1. AlB2-type zirconium boride: PBE bulk modulus 239 GPa; vs experiment: bulk modulus 218 GPa